Simulation summary

crystal & space group & method & volume [Å³/atom] \\
\hline
Be2GeSiP4 & I-4, No. 82 & HSE & 16.9 \\
LaCo2AsN & Cmcm, No. 63 & r2SCAN+rVV10 & 14.4 \\
Nb6CuP2 & P-62m, No. 189 & GGA-PBEsol & 15.6 \\
Pd6CoAl2 & Fmmm, No. 69 & PET-OMat-S (machine-learned potential) & 14.5 \\